Cl₅Cs₂MoO (Cmcm), double counting: following, bands: pbesol, kelvin: 600; PBEsol+DMFT at 600 K; magnetic-ion contribution to the states at the poorer edge of that gap 68 %
AuNbSn₂ (P3̄); r²SCAN; theoretical density 9.84 g cm⁻³; E_hull (compound itself excluded from the hull) 81 meV/atom; cohesive energy Ec 4.16 eV atom⁻¹; D(EF) 0.44 per eV per atom
Pt₂Sb₃V (P6₃/mmc); r2SCAN+rVV10; ΔHf -0.4 eV atom⁻¹
As₆Mo₂SnSr (P3̄m1); r²SCAN; mean atomic volume 22 A^3/atom
KNaO₆Ru₂ (P4/mmm); r²SCAN; shear modulus μ 104 GPa; Young's modulus 265 GPa
AsGaHgTe (P3m1), (101̄0) surface; r²SCAN; surface energy per unit area 0.2 J m⁻²
BiPO4 (P31m), (10-11) surface; r²SCAN (remark: perhaps lowered by a distortion); surface energy per unit area 0.2 J m⁻²
As₂Bi₄Se₃ (P3̄m1); rev-vdW-DF2; ΔHf -0.2 eV atom⁻¹
CCu₂Se₃ (P2); r2SCAN+rVV10; theoretical density 5.86 g cm⁻³; E_hull (compound itself excluded from the hull) 112 meV/atom; cohesive energy Ec 4.04 eV atom⁻¹; D(EF) 0.43 per eV per atom
Al₂O₆Ru (P4̄2₁m); r²SCAN; net magnetization 0.0 μB per atom
Ba11Fe6O8(AsO3)2(AsO4)6 (R-3m); r2SCAN+U; ΔHf -2.3 eV atom⁻¹
BiO₅Ru (P1̄); r2SCAN+rVV10; ΔHf -1.0 eV atom⁻¹
Ca₃HfO₅ (P1̄); r²SCAN; theoretical density 5.28 g cm⁻³; E_hull (compound itself excluded from the hull) 61 meV/atom; cohesive energy Ec 6.38 eV atom⁻¹
BrF₅Nb₂O₂ (P1̄); QSGW; calculated Eg 4.3 eV
BeI₈Li₆ (Fm3̄m), (211) surface; r²SCAN (remark: perhaps lowered by a distortion); surface energy per unit area 0.1 J m⁻²
hafnium carbonate (P1̄); r2SCAN+rVV10; calculated Eg 4.2 eV
CaCo₂Nd (R3m); r²SCAN (remark: 4f moments left out); net magnetization 0.0 μB per atom
O₁₉Pr₈Ru₄ (P4̄); r²SCAN (remark: 4f moments left out); largest local moment 1.74 Bohr magnetons; magnetisation μ0M 0.00 T; E(lowest non-FM order) − E(FM) -65 meV per magnetic atom
Al₅Be₁₁Co₁₀ (P4/mmm); PBEsol; theoretical density 5.57 g cm⁻³; E_hull (compound itself excluded from the hull) 41 meV/atom; D(EF) 0.28 per eV per atom
Li₇O₃ (Pmmn); r²SCAN; theoretical density 1.69 g cm⁻³; E_hull (compound itself excluded from the hull) 12 meV/atom; cohesive energy Ec 3.73 eV atom⁻¹; D(EF) 0.05 per eV per atom
MgO₄P (C2/m), NSP calculation; r2SCAN+U; ΔHf -2.5 eV atom⁻¹
CoMn₂O₅ (P2₁); r2SCAN+U; theoretical density 5.07 g cm⁻³; E_hull (compound itself excluded from the hull) 61 meV/atom
Y2MoO5(O2) (P21); r2SCAN+rVV10; theoretical density 5.18 g cm⁻³; E_hull (compound itself excluded from the hull) 65 meV/atom; cohesive energy Ec 6.34 eV atom⁻¹
AlSiTeY (P3m1); r2SCAN+rVV10; theoretical density 4.35 g cm⁻³; E_hull (compound itself excluded from the hull) 96 meV/atom; cohesive energy Ec 4.63 eV atom⁻¹